First-principles data

Q: What does HSE give for a neutral oxygen-site vacancy (next to 5 Mg and 1 V) in tetragonal Mg6O8VZn (space group #123) (32-atom cell, from the pure elements)?
A: The formation energy E_f is 6.6 eV.

Task: estimate the MACE-MPA-0 (machine-learned potential) result for a neutral gallium-site vacancy (site 3 of 3) in trigonal Al4Ga3InSe8 (space group #156) (48-atom cell, from the pure elements) (remark: doubtful: it includes the strain energy of another functional's geometry).
Answer: formation energy E_f 1.3 eV

Q: What does SG4 give for neutral niobium on the tantalum site (14-fold site) in tetragonal Mo2NbTa3 (space group #123) (24-atom cell, from the pure elements) (remark: doubtful: it includes the strain energy of another functional's geometry)?
A: The formation energy E_f is 0.0 eV.

Q: What does SevenNet-l3i5 (machine-learned potential) give for a neutral potassium-site vacancy (3-fold site) in cubic potassium bismuthate (space group #201) (60-atom cell, from the pure elements)?
A: The formation energy E_f is 3.8 eV.

Task: estimate the r²SCAN result for a neutral tin-site vacancy (site 2 of 3) in orthorhombic Ge5Sn3 (space group #25) (32-atom cell, Sn-rich).
Answer: formation energy E_f 1.7 eV

Task: estimate the GGA-PBEsol result for neutral carbon on the nitrogen site (site 3 of 3) in tetragonal C3HfN3Ti5 (space group #99) (48-atom cell, from the pure elements).
Answer: formation energy E_f 1.8 eV

Task: estimate the HSE result for neutral rhodium on the hafnium site in hexagonal BHf3Ni2Rh3 (space group #189) (27-atom cell, from the pure elements) (remark: doubtful: it includes the strain energy of another functional's geometry).
Answer: formation energy E_f 1.9 eV

Task: estimate the HSE result for a neutral cesium-site vacancy in tetragonal Br4Cs2I2Tc (space group #139) (36-atom cell, from the pure elements) (remark: doubtful: it includes the strain energy of another functional's geometry).
Answer: formation energy E_f 3.9 eV